{"formula": "BaInBi4", "sg": "F-43m", "xc": "HSE", "density of states within about 0.4 eV of the Fermi level [states/eV per atom]": 0.396}